Computed values

r2SCAN gives InGa₂AlAs₄ in Pmm2 (under biaxial strain of +0.8% in the (001) plane) a lowest optical phonon at the zone centre (negative if imaginary) of 57.55 cm⁻¹.
PET-OMAD-S (machine-learned potential) predicts that Nb₂W₄Mo₃ in P3̄m1 has a lowest optical phonon at the zone centre (negative if imaginary) of 102.8 cm⁻¹.
PET-OMat-S (machine-learned potential) predicts that VRuSi in I4mm has a lowest optical phonon at the zone centre (negative if imaginary) of 223.5 cm⁻¹.
r2SCAN predicts that Ga₄PAs₂Sb in I4̄ (uniaxial strain ∥ [110]: -1%) has a lowest optical phonon at the zone centre (negative if imaginary) of 78.57 cm⁻¹.
optB88-vdW gives NbIr₃ in Pm3̄m a lowest optical phonon at the zone centre (negative if imaginary) of 128.9 cm⁻¹.
PBEsol predicts that CuAgB₂S₂Se₂ in C2 (under biaxial strain of +1.6% in the (010) plane) has a lowest optical phonon at the zone centre (negative if imaginary) of 33.26 cm⁻¹, a mean electronic relative permittivity of 9.226 and a long-wavelength refractive index (mean over directions) of 3.037.
PBEsol predicts that Sr₂ZnSi₃ in Cm has a lowest optical phonon at the zone centre (negative if imaginary) of 89.50 cm⁻¹, an electron-phonon coupling constant λ of 0.447 and an electrons' mean free path at 300 K of 5.347 nm.
SevenNet-l3i5 (machine-learned potential) gives SrMgOTe in P6₃mc a lowest optical phonon at the zone centre (negative if imaginary) of 45.42 cm⁻¹.
PBEsol predicts that chalcopyrite ZnSnSb₂ (under biaxial strain of +1.2% in the (001) plane) has a lowest optical phonon at the zone centre (negative if imaginary) of 43.72 cm⁻¹.
PBEsol predicts that CuIn in P63/mmc (+3% uniaxial strain along [1-100], other dimensions held) has a lowest optical phonon at the zone centre (negative if imaginary) of 98.77 cm⁻¹.
MACE-MPA-0 (machine-learned potential) predicts that BaAuAlGe₂ in I4mm has a lowest optical phonon at the zone centre (negative if imaginary) of 65.91 cm⁻¹.
r2SCAN predicts that Ru₂Al₃ in I4/mmm (under biaxial strain of -3% in the (110) plane) has a lowest optical phonon at the zone centre (negative if imaginary) of 142.6 cm⁻¹.
PET-OMat-S (machine-learned potential) predicts that WRu₃Al₂ in P4/mmm (under biaxial strain of -1% in the (100) plane) has a lowest optical phonon at the zone centre (negative if imaginary) of 103.5 cm⁻¹.
rVV10 gives HfZr2S3Se3 in P3m1 a lowest optical phonon at the zone centre (negative if imaginary) of 19.72 cm⁻¹.
r2SCAN predicts that Ga₂AlBAs₄ in P3m1 has a lowest optical phonon at the zone centre (negative if imaginary) of 55.58 cm⁻¹, a mean lattice thermal conductivity at 300 K of 19.70 W/(m K), a lattice thermal conductivity across the c axis at 300 K of 21.54 W/(m K), a lattice thermal conductivity along the c axis at 300 K of 16.03 W/(m K) and a mean lattice thermal conductivity at 300 K with a single isotope of each element of 19.99 W/(m K).
PBEsol gives RbCO3 in R-3c (-3.6% biaxial strain in the (11-20) plane) a lowest optical phonon at the zone centre (negative if imaginary) of 21.61 cm⁻¹.